Relaxed structures from a DFT study of Ti substituting for Ru at the Σ7 (321)[-111] symmetric tilt grain boundary in CsCl-type RuAl

They can include metastable forms and reference structures, such as a clean host or a free molecule. Learned potentials proposed many of the starting structures, and made any amorphous part.

A periodic cell (Al90Ru89Ti), relaxed in r2SCAN with the first 24 atoms held:
180
Lattice="8.6113 -6.4441 0 6.889 6.4441 0 0 0 24.3946" pbc="T T T"
Ru 3.424 -1.049 1.202
Ru 8.591 -1.049 1.202
Ru 13.757 -1.049 1.202
Al 6.037 -1.088 1.291
Al 11.203 -1.088 1.291
Al 7.759 5.356 1.291
Al 5.936 -0.895 22.916
Al 11.103 -0.895 22.916
Al 7.659 5.549 22.916
Ru 3.324 -0.909 22.984
Ru 8.491 -0.909 22.984
Ru 13.658 -0.909 22.984
Al 4.276 -3.051 24.081
Al 9.443 -3.051 24.081
Al 5.999 3.393 24.081
Ru 6.864 -3.088 24.207
Ru 12.03 -3.088 24.207
Ru 8.586 3.356 24.207
Al 7.646 -5.486 24.324
Al 4.201 0.958 24.324
Al 9.368 0.958 24.324
Ru 1.652 1.001 24.379
Ru 6.818 1.001 24.379
Ru 11.985 1.001 24.379
Ru 8.756 -5.127 2.072
Ru 5.317 1.318 2.076
Ru 10.48 1.319 2.071
Al 2.762 1.314 2.175
Al 7.932 1.313 2.182
Al 13.095 1.311 2.182
Ru 5.095 -2.877 2.701
Ru 10.262 -2.875 2.703
Ru 6.82 3.562 2.707
Al 7.684 -2.842 2.762
Al 4.238 3.602 2.756
Al 9.405 3.599 2.764
Ru 1.736 -0.536 3.618
Al 4.332 -0.541 3.629
Ru 6.904 -0.534 3.619
Al 9.499 -0.54 3.631
Ru 12.067 -0.537 3.62
Al 14.663 -0.542 3.623
Ru 3.512 1.79 4.444
Ru 6.956 -4.652 4.457
Al 9.553 -4.65 4.476
Al 6.111 1.782 4.504
Ru 8.68 1.786 4.456
Al 11.268 1.778 4.484
Ru 3.449 -2.372 5.171
Al 6.013 -2.377 5.156
Ru 8.615 -2.368 5.178
Al 11.186 -2.381 5.169
Ru 5.172 4.069 5.165
Al 7.74 4.058 5.163
Al 2.624 -0.061 6.01
Ru 5.197 -0.063 6.002
Al 7.778 -0.061 6.014
Ru 10.362 -0.069 6.009
Al 12.947 -0.072 6.006
Ru 6.935 6.394 5.983
Ru 10.393 -4.204 6.848
Al 4.367 2.237 6.814
Ru 12.118 2.242 6.845
Al 7.832 -4.208 6.852
Al 9.556 2.244 6.853
Ru 6.925 2.256 6.928
Al 4.325 -1.891 7.544
Al 6.059 4.605 7.476
Ru 6.923 -1.939 7.561
Al 9.495 -1.911 7.562
Ru 12.107 -1.949 7.604
Ru 8.639 4.536 7.573
Al 6.062 0.292 8.353
Al 0.881 0.367 8.386
Ru 3.5 0.449 8.425
Ru 8.64 0.397 8.413
Al 11.216 0.373 8.379
Ru 13.818 0.399 8.391
Al 6.194 -3.72 9.244
Al 8.09 2.729 9.226
Ru 8.724 -3.736 9.294
Al 11.261 -3.706 9.26
Ru 10.528 2.727 9.284
Ti 5.456 2.763 9.493
Al 7.682 -1.464 9.899
Al 2.537 -1.441 9.899
Al 12.778 -1.33 9.906
Ru 6.774 4.802 9.936
Ru 5.136 -1.494 9.966
Ru 10.278 -1.475 9.976
Al 7.793 -5.528 10.715
Al 9.535 0.943 10.716
Ru 6.857 1.094 10.704
Al 4.274 0.818 10.786
Ru 1.767 0.957 10.794
Ru 12.125 0.99 10.798
Al 9.499 -3.323 12.043
Ru 3.484 3.091 11.976
Ru 8.613 3.079 12.001
Ru 6.903 -3.321 12.062
Ru 13.797 -0.959 12.137
Al 6.078 -0.904 12.103
Ru 8.632 -0.924 12.139
Al 11.252 -0.93 12.126
Al 11.223 3.093 12.071
Al 7.775 5.496 12.108
Ru 3.422 -1.006 12.198
Al 6.07 3.11 12.383
Ru 1.762 1.031 13.405
Ru 6.938 0.993 13.431
Ru 12.106 1.032 13.415
Al 7.77 -5.394 13.487
Al 4.325 1.047 13.513
Al 9.495 1.052 13.498
Ru 5.043 -1.351 14.263
Ru 10.2 -1.365 14.267
Ru 6.772 5.106 14.291
Al 7.594 -1.354 14.356
Al 2.413 -1.317 14.412
Al 12.766 -1.33 14.371
Ru 8.676 -3.594 14.919
Ru 5.201 2.86 14.941
Ru 10.386 2.862 14.909
Al 6.093 -3.613 14.965
Al 11.248 -3.618 14.981
Al 7.798 2.825 14.975
Al 0.839 0.531 15.838
Ru 3.431 0.532 15.838
Al 6.005 0.528 15.821
Ru 8.595 0.524 15.827
Al 11.164 0.522 15.823
Ru 13.762 0.53 15.827
Al 4.237 -1.781 16.676
Ru 6.826 -1.792 16.657
Al 9.401 -1.782 16.681
Ru 11.986 -1.788 16.66
Ru 8.541 4.647 16.677
Al 5.953 4.663 16.686
Al 7.754 -4.064 17.367
Ru 10.32 -4.071 17.387
Al 4.308 2.382 17.383
Ru 6.878 2.371 17.387
Al 9.478 2.375 17.364
Ru 12.043 2.37 17.376
Ru 8.577 -6.372 18.217
Al 2.551 0.072 18.219
Ru 5.136 0.07 18.211
Al 7.718 0.071 18.211
Ru 10.301 0.072 18.214
Al 12.884 0.073 18.212
Al 5.955 -2.238 19.05
Ru 3.385 -2.234 19.05
Ru 8.552 -2.232 19.052
Al 11.123 -2.237 19.054
Ru 5.107 4.213 19.056
Al 7.675 4.207 19.063
Ru 6.872 -4.513 19.773
Al 9.46 -4.525 19.769
Ru 3.426 1.93 19.779
Al 6.015 1.918 19.767
Ru 8.596 1.93 19.774
Al 11.185 1.92 19.765
Ru 1.677 -0.384 20.598
Al 4.269 -0.367 20.596
Ru 6.844 -0.385 20.594
Al 9.435 -0.367 20.598
Ru 12.01 -0.384 20.595
Al 14.603 -0.365 20.599
Ru 5.055 -2.695 21.472
Al 7.625 -2.707 21.453
Ru 10.222 -2.695 21.473
Al 4.18 3.736 21.456
Ru 6.778 3.747 21.476
Al 9.347 3.736 21.453
Al 2.625 1.488 22.1
Al 7.793 1.486 22.097
Al 12.959 1.488 22.095
Ru 8.634 -4.945 22.178
Ru 5.191 1.497 22.178
Ru 10.358 1.499 22.177

A periodic cell (Al90Ru89Ti), relaxed in r2SCAN with the first 24 atoms held:
180
Lattice="8.6113 -6.4441 0 6.889 6.4441 0 0 0 24.3946" pbc="T T T"
Ru 3.424 -1.049 1.202
Ru 8.591 -1.049 1.202
Ru 13.757 -1.049 1.202
Al 6.037 -1.088 1.291
Al 11.203 -1.088 1.291
Al 7.759 5.356 1.291
Al 5.936 -0.895 22.916
Al 11.103 -0.895 22.916
Al 7.659 5.549 22.916
Ru 3.324 -0.909 22.984
Ru 8.491 -0.909 22.984
Ru 13.658 -0.909 22.984
Al 4.276 -3.051 24.081
Al 9.443 -3.051 24.081
Al 5.999 3.393 24.081
Ru 6.864 -3.088 24.207
Ru 12.03 -3.088 24.207
Ru 8.586 3.356 24.207
Al 7.646 -5.486 24.324
Al 4.201 0.958 24.324
Al 9.368 0.958 24.324
Ru 1.652 1.001 24.379
Ru 6.818 1.001 24.379
Ru 11.985 1.001 24.379
Ru 8.752 -5.125 2.072
Ru 5.307 1.322 2.072
Ru 10.471 1.325 2.07
Al 2.757 1.32 2.181
Al 7.922 1.322 2.182
Al 13.086 1.31 2.183
Ru 5.078 -2.87 2.705
Ru 10.245 -2.871 2.706
Al 7.658 -2.848 2.728
Ru 6.801 3.577 2.71
Al 4.225 3.606 2.768
Al 9.388 3.602 2.757
Ru 1.724 -0.533 3.617
Al 4.319 -0.528 3.634
Ru 6.893 -0.528 3.619
Al 9.493 -0.517 3.634
Ru 12.058 -0.535 3.621
Al 14.65 -0.531 3.639
Al 9.533 -4.668 4.485
Ru 6.94 -4.643 4.458
Ru 3.492 1.8 4.46
Al 6.082 1.79 4.484
Ru 8.655 1.804 4.465
Al 11.248 1.782 4.479
Ru 8.581 -2.372 5.123
Ru 3.421 -2.368 5.168
Al 5.99 -2.359 5.154
Al 11.166 -2.366 5.17
Ru 5.149 4.081 5.184
Al 7.714 4.079 5.167
Al 2.591 -0.057 6.007
Al 7.77 -0.051 6.027
Al 12.924 -0.059 6.016
Ru 5.18 -0.047 6.008
Ru 10.348 -0.049 6.017
Ru 6.894 6.389 6.02
Ru 10.366 -4.193 6.849
Ru 6.921 2.254 6.846
Ru 12.098 2.266 6.826
Al 7.804 -4.181 6.858
Al 9.516 2.239 6.879
Al 4.35 2.273 6.867
Al 9.415 -1.917 7.405
Al 4.289 -1.897 7.526
Ru 6.879 -1.907 7.574
Al 6.004 4.547 7.562
Ru 8.603 4.537 7.569
Ru 11.994 -1.881 7.652
Al 0.881 0.411 8.398
Ru 3.471 0.39 8.396
Al 6.034 0.401 8.386
Ru 13.81 0.417 8.406
Al 11.249 0.482 8.372
Ru 8.689 0.321 8.512
Al 11.372 -3.786 9.203
Al 6.119 -3.713 9.234
Al 7.861 2.748 9.235
Ru 8.775 -3.575 9.341
Ru 5.277 2.742 9.297
Ru 10.434 2.77 9.284
Al 7.433 -1.46 9.921
Al 2.444 -1.416 9.902
Al 12.883 -1.439 9.92
Ru 5.011 -1.463 9.975
Ti 10.058 -1.519 9.981
Ru 6.828 4.994 9.969
Al 7.799 -5.467 10.723
Al 4.337 0.973 10.728
Ru 1.771 1.03 10.809
Ru 6.944 0.984 10.782
Ru 12.122 0.971 10.803
Al 9.519 1.111 10.806
Ru 8.735 -0.952 12
Al 6.031 3.1 12.033
Ru 6.896 -3.318 12.077
Ru 3.469 -0.935 12.134
Al 6.08 -0.912 12.117
Ru 3.437 3.127 12.065
Ru 8.604 3.144 12.116
Al 11.208 3.102 12.13
Al 7.808 5.55 12.12
Al 11.314 -0.897 12.186
Ru 13.823 -0.932 12.161
Al 9.471 -3.357 12.313
Ru 1.815 1.01 13.437
Ru 6.965 1.032 13.4
Ru 12.135 1.047 13.444
Al 7.807 -5.403 13.51
Al 4.368 1.028 13.506
Al 9.523 1.001 13.516
Ru 5.097 -1.38 14.266
Al 7.67 -1.352 14.306
Ru 10.257 -1.394 14.28
Ru 6.803 5.072 14.277
Al 2.473 -1.369 14.362
Al 12.807 -1.351 14.387
Ru 8.693 -3.612 14.949
Ru 5.264 2.839 14.924
Ru 10.425 2.827 14.925
Al 6.129 -3.613 14.988
Al 11.296 -3.634 14.987
Al 7.851 2.817 14.967
Al 0.865 0.501 15.833
Ru 3.461 0.505 15.831
Al 6.032 0.504 15.818
Ru 8.613 0.508 15.82
Al 11.19 0.496 15.839
Ru 13.789 0.515 15.836
Ru 6.867 -1.796 16.642
Al 4.274 -1.799 16.673
Al 9.438 -1.791 16.683
Ru 12.026 -1.807 16.67
Ru 8.581 4.637 16.661
Al 5.99 4.651 16.684
Al 7.774 -4.074 17.381
Ru 10.346 -4.087 17.385
Al 4.337 2.364 17.367
Ru 6.902 2.358 17.381
Al 9.499 2.361 17.367
Ru 12.066 2.357 17.383
Ru 8.601 -6.383 18.216
Al 2.574 0.059 18.214
Ru 5.157 0.06 18.211
Al 7.739 0.061 18.212
Ru 10.32 0.062 18.218
Al 12.906 0.061 18.217
Ru 3.407 -2.242 19.047
Al 5.979 -2.246 19.041
Ru 8.572 -2.24 19.052
Al 11.141 -2.246 19.056
Ru 5.127 4.2 19.054
Al 7.697 4.197 19.052
Ru 6.887 -4.521 19.777
Al 9.477 -4.532 19.768
Ru 3.446 1.921 19.774
Al 6.034 1.91 19.766
Ru 8.611 1.923 19.774
Al 11.199 1.913 19.768
Ru 1.689 -0.39 20.596
Al 4.28 -0.375 20.596
Ru 6.855 -0.392 20.594
Al 9.446 -0.373 20.6
Ru 12.022 -0.39 20.597
Al 14.614 -0.374 20.598
Ru 5.066 -2.699 21.47
Al 7.635 -2.711 21.453
Ru 10.233 -2.701 21.474
Al 4.19 3.732 21.454
Ru 6.788 3.743 21.474
Al 9.358 3.733 21.451
Al 2.632 1.483 22.096
Al 7.799 1.483 22.095
Al 12.965 1.485 22.098
Ru 8.641 -4.95 22.178
Ru 5.197 1.494 22.177
Ru 10.363 1.496 22.178

A periodic cell (Al90Ru89Ti), relaxed in r2SCAN with the first 24 atoms held:
180
Lattice="8.6113 -6.4441 0 6.889 6.4441 0 0 0 24.3946" pbc="T T T"
Ru 3.424 -1.049 1.202
Ru 8.591 -1.049 1.202
Ru 13.757 -1.049 1.202
Al 6.037 -1.088 1.291
Al 11.203 -1.088 1.291
Al 7.759 5.356 1.291
Al 5.936 -0.895 22.916
Al 11.103 -0.895 22.916
Al 7.659 5.549 22.916
Ru 3.324 -0.909 22.984
Ru 8.491 -0.909 22.984
Ru 13.658 -0.909 22.984
Al 4.276 -3.051 24.081
Al 9.443 -3.051 24.081
Al 5.999 3.393 24.081
Ru 6.864 -3.088 24.207
Ru 12.03 -3.088 24.207
Ru 8.586 3.356 24.207
Al 7.646 -5.486 24.324
Al 4.201 0.958 24.324
Al 9.368 0.958 24.324
Ru 1.652 1.001 24.379
Ru 6.818 1.001 24.379
Ru 11.985 1.001 24.379
Ru 8.755 -5.129 2.069
Ru 5.311 1.317 2.071
Ru 10.476 1.319 2.072
Al 2.761 1.315 2.18
Al 7.927 1.313 2.179
Al 13.094 1.316 2.176
Ru 5.091 -2.876 2.705
Ru 10.259 -2.875 2.7
Ru 6.815 3.566 2.702
Al 7.681 -2.845 2.756
Al 4.236 3.599 2.756
Al 9.401 3.598 2.756
Ru 1.735 -0.539 3.614
Al 4.329 -0.538 3.628
Ru 6.901 -0.538 3.614
Al 9.497 -0.534 3.629
Ru 12.068 -0.536 3.611
Al 14.663 -0.54 3.627
Ru 6.952 -4.653 4.45
Al 9.541 -4.668 4.472
Ru 3.509 1.789 4.456
Al 6.099 1.777 4.48
Ru 8.672 1.792 4.454
Al 11.262 1.776 4.479
Al 11.178 -2.378 5.142
Ru 3.446 -2.375 5.169
Al 6.014 -2.38 5.156
Ru 8.615 -2.371 5.168
Ru 5.171 4.066 5.169
Al 7.736 4.065 5.158
Al 2.607 -0.075 5.999
Ru 5.195 -0.067 6.004
Al 7.777 -0.069 6.002
Ru 10.359 -0.068 6.008
Al 12.942 -0.069 5.987
Ru 6.916 6.376 6.002
Al 7.823 -4.186 6.837
Ru 10.389 -4.204 6.825
Ru 6.943 2.24 6.841
Ru 12.108 2.24 6.837
Al 4.381 2.247 6.858
Al 9.538 2.246 6.853
Al 4.308 -1.908 7.549
Ru 12.062 -1.917 7.537
Ru 6.901 -1.917 7.562
Al 9.476 -1.91 7.563
Al 6.031 4.536 7.55
Ru 8.615 4.524 7.57
Al 0.894 0.391 8.383
Ru 3.475 0.397 8.373
Al 6.05 0.389 8.387
Ru 8.638 0.399 8.387
Al 11.213 0.382 8.389
Ru 13.821 0.414 8.356
Al 6.155 -3.728 9.226
Al 11.31 -3.726 9.187
Al 7.874 2.72 9.248
Ru 8.712 -3.737 9.272
Ru 5.262 2.743 9.327
Ru 10.446 2.719 9.273
Al 12.865 -1.392 9.797
Al 2.54 -1.46 9.88
Ru 5.153 -1.504 9.95
Al 7.707 -1.474 9.885
Ru 10.322 -1.509 9.987
Ru 6.869 4.974 9.968
Al 7.798 -5.555 10.692
Al 4.401 0.849 10.651
Al 9.525 0.936 10.697
Ru 6.971 0.936 10.79
Ru 1.82 0.992 10.807
Ru 12.158 0.956 10.78
Al 9.393 -3.331 11.94
Al 6.273 3.127 11.955
Al 11.25 3.129 11.964
Ru 6.889 -3.382 12.06
Ru 13.6 -1.131 12.131
Al 6.04 -0.96 12.13
Ru 3.416 -0.913 12.131
Ru 8.571 -0.935 12.146
Al 11.076 -0.752 12.144
Ru 8.711 3.12 12.055
Ti 3.572 3.289 12.122
Al 7.772 5.525 12.132
Ru 6.909 1.034 13.406
Ru 1.779 1.096 13.389
Ru 12.112 1.06 13.426
Al 7.759 -5.461 13.514
Al 9.474 1.047 13.507
Al 4.344 0.93 13.577
Ru 5.075 -1.404 14.306
Ru 10.223 -1.373 14.305
Ru 6.796 5.072 14.287
Al 2.461 -1.331 14.362
Al 7.614 -1.339 14.37
Al 12.772 -1.267 14.43
Ru 5.227 2.879 14.849
Ru 8.691 -3.6 14.906
Ru 10.421 2.849 14.92
Al 6.13 -3.625 15.001
Al 11.273 -3.614 15.038
Al 7.838 2.82 14.971
Al 0.846 0.525 15.833
Al 6.001 0.524 15.834
Ru 8.594 0.526 15.831
Al 11.17 0.524 15.841
Ru 3.427 0.522 15.85
Ru 13.777 0.536 15.855
Al 4.247 -1.782 16.699
Ru 6.841 -1.786 16.668
Al 9.413 -1.787 16.697
Ru 12.006 -1.784 16.688
Al 5.97 4.663 16.691
Ru 8.556 4.655 16.653
Al 7.77 -4.053 17.378
Ru 10.331 -4.076 17.401
Al 4.326 2.382 17.364
Ru 6.884 2.371 17.382
Al 9.484 2.382 17.367
Ru 12.052 2.371 17.392
Ru 8.584 -6.369 18.22
Al 2.554 0.064 18.224
Ru 5.141 0.076 18.22
Al 7.724 0.073 18.219
Ru 10.304 0.076 18.219
Al 12.891 0.075 18.232
Al 7.685 4.21 19.049
Ru 3.39 -2.234 19.059
Al 5.961 -2.234 19.055
Ru 8.557 -2.231 19.063
Al 11.126 -2.233 19.065
Ru 5.115 4.208 19.057
Ru 6.876 -4.509 19.781
Al 9.463 -4.526 19.777
Ru 3.433 1.932 19.776
Al 6.021 1.919 19.769
Ru 8.596 1.934 19.776
Al 11.185 1.919 19.772
Ru 1.68 -0.385 20.601
Al 4.272 -0.364 20.601
Ru 6.847 -0.383 20.601
Al 9.439 -0.361 20.601
Ru 12.014 -0.382 20.603
Al 14.605 -0.366 20.6
Ru 5.057 -2.694 21.474
Al 7.626 -2.708 21.46
Ru 10.224 -2.694 21.477
Al 4.182 3.736 21.457
Ru 6.78 3.749 21.474
Al 9.348 3.735 21.457
Al 2.628 1.489 22.098
Al 7.794 1.488 22.098
Al 12.961 1.49 22.101
Ru 8.638 -4.946 22.182
Ru 5.192 1.5 22.18
Ru 10.358 1.501 22.18

A periodic cell (Al90Ru89Ti), relaxed in r2SCAN with the first 24 atoms held:
180
Lattice="8.6113 -6.4441 0 6.889 6.4441 0 0 0 24.3946" pbc="T T T"
Ru 3.424 -1.049 1.202
Ru 8.591 -1.049 1.202
Ru 13.757 -1.049 1.202
Al 6.037 -1.088 1.291
Al 11.203 -1.088 1.291
Al 7.759 5.356 1.291
Al 5.936 -0.895 22.916
Al 11.103 -0.895 22.916
Al 7.659 5.549 22.916
Ru 3.324 -0.909 22.984
Ru 8.491 -0.909 22.984
Ru 13.658 -0.909 22.984
Al 4.276 -3.051 24.081
Al 9.443 -3.051 24.081
Al 5.999 3.393 24.081
Ru 6.864 -3.088 24.207
Ru 12.03 -3.088 24.207
Ru 8.586 3.356 24.207
Al 7.646 -5.486 24.324
Al 4.201 0.958 24.324
Al 9.368 0.958 24.324
Ru 1.652 1.001 24.379
Ru 6.818 1.001 24.379
Ru 11.985 1.001 24.379
Ru 8.756 -5.141 2.074
Ru 5.313 1.305 2.076
Ru 10.476 1.307 2.073
Al 2.763 1.298 2.182
Al 7.928 1.302 2.181
Al 13.093 1.3 2.179
Ru 5.093 -2.886 2.701
Al 7.683 -2.857 2.745
Ru 10.264 -2.892 2.693
Ru 6.819 3.555 2.7
Al 4.241 3.587 2.751
Al 9.407 3.589 2.757
Ru 1.741 -0.557 3.616
Al 4.332 -0.559 3.63
Ru 6.906 -0.554 3.615
Al 9.502 -0.556 3.625
Ru 12.076 -0.554 3.616
Al 14.67 -0.557 3.635
Ru 6.961 -4.673 4.446
Al 9.549 -4.694 4.479
Ru 3.519 1.767 4.455
Al 6.11 1.759 4.485
Ru 8.684 1.769 4.454
Al 11.274 1.762 4.476
Al 6.016 -2.404 5.149
Al 11.176 -2.407 5.126
Ru 3.451 -2.397 5.175
Ru 8.616 -2.397 5.16
Ru 5.173 4.046 5.172
Al 7.739 4.039 5.157
Al 2.619 -0.098 6.008
Ru 5.206 -0.097 6.004
Al 7.785 -0.093 5.999
Ru 10.375 -0.088 6
Al 12.965 -0.083 6
Ru 6.935 6.339 6.014
Al 7.822 -4.234 6.833
Ru 10.399 -4.229 6.832
Ru 12.115 2.217 6.836
Al 4.389 2.204 6.855
Ru 6.955 2.216 6.851
Al 9.548 2.221 6.853
Ru 12.061 -1.956 7.51
Al 9.48 -1.921 7.532
Ru 6.903 -1.954 7.553
Al 4.313 -1.94 7.56
Al 6.032 4.505 7.566
Ru 8.616 4.492 7.588
Al 0.907 0.36 8.399
Ru 3.49 0.357 8.387
Al 6.062 0.354 8.385
Ru 8.661 0.371 8.374
Al 11.241 0.362 8.389
Ru 13.836 0.364 8.39
Al 6.152 -3.768 9.239
Al 11.327 -3.761 9.225
Ru 8.74 -3.733 9.216
Ru 5.271 2.701 9.289
Al 7.863 2.692 9.275
Ru 10.443 2.674 9.277
Al 12.809 -1.499 9.78
Al 2.547 -1.503 9.905
Al 7.724 -1.514 9.868
Ru 10.321 -1.516 9.949
Ru 5.157 -1.532 9.961
Ru 6.763 4.977 10.111
Al 7.893 -5.456 10.671
Ru 7.034 0.821 10.743
Al 4.412 0.855 10.695
Al 9.573 0.866 10.706
Ru 12.232 0.83 10.818
Ru 1.857 0.915 10.781
Al 9.541 -3.376 11.873
Al 6.114 2.825 11.855
Al 11.239 3.026 11.875
Ru 6.938 -3.383 12.001
Ru 3.569 3.149 12.025
Ru 8.651 3.056 12.009
Ti 13.855 -1.149 12.135
Al 6.098 -0.984 12.133
Al 11.141 -0.966 12.14
Al 7.952 5.484 12.145
Ru 3.532 -1.01 12.185
Ru 8.602 -1.027 12.171
Ru 6.93 0.995 13.425
Ru 12.123 0.994 13.383
Ru 1.754 1.064 13.411
Al 7.786 -5.314 13.537
Al 4.318 1.076 13.492
Al 9.486 1.052 13.495
Ru 6.678 5.16 14.182
Ru 5.035 -1.315 14.305
Ru 10.207 -1.31 14.33
Al 2.42 -1.296 14.391
Al 7.594 -1.299 14.406
Al 12.714 -1.284 14.468
Ru 8.686 -3.531 14.943
Al 7.807 2.846 14.941
Ru 5.224 2.911 14.891
Ru 10.396 2.886 14.899
Al 6.086 -3.597 14.973
Al 11.266 -3.593 14.977
Al 0.832 0.562 15.827
Ru 3.426 0.554 15.827
Al 5.999 0.568 15.836
Ru 8.599 0.56 15.839
Al 11.173 0.576 15.838
Ru 13.763 0.561 15.836
Al 4.222 -1.76 16.692
Ru 6.813 -1.768 16.674
Ru 11.974 -1.771 16.708
Al 9.387 -1.75 16.715
Al 5.939 4.687 16.686
Ru 8.529 4.672 16.655
Al 7.756 -4.041 17.378
Ru 10.324 -4.049 17.388
Al 4.318 2.396 17.361
Ru 6.881 2.402 17.376
Al 9.48 2.405 17.361
Ru 12.043 2.401 17.394
Ru 8.582 -6.36 18.209
Al 2.549 0.091 18.212
Ru 5.133 0.093 18.216
Al 7.714 0.095 18.219
Ru 10.301 0.097 18.222
Al 12.89 0.101 18.223
Ru 3.378 -2.217 19.054
Al 5.949 -2.217 19.063
Ru 8.544 -2.217 19.066
Al 11.11 -2.222 19.078
Ru 5.099 4.227 19.056
Al 7.669 4.225 19.059
Ru 6.871 -4.496 19.783
Al 9.458 -4.516 19.767
Ru 3.426 1.945 19.775
Al 6.016 1.934 19.763
Ru 8.592 1.946 19.776
Al 11.181 1.936 19.773
Ru 1.676 -0.372 20.6
Al 4.266 -0.353 20.597
Ru 6.841 -0.368 20.601
Al 9.434 -0.351 20.602
Ru 12.01 -0.371 20.601
Al 14.603 -0.353 20.595
Ru 5.048 -2.685 21.471
Al 7.618 -2.701 21.461
Ru 10.216 -2.69 21.478
Al 4.175 3.743 21.457
Al 9.343 3.744 21.453
Ru 6.772 3.756 21.473
Al 2.627 1.494 22.099
Al 7.793 1.497 22.1
Al 12.959 1.497 22.102
Ru 8.635 -4.941 22.18
Ru 5.191 1.506 22.179
Ru 10.355 1.506 22.181
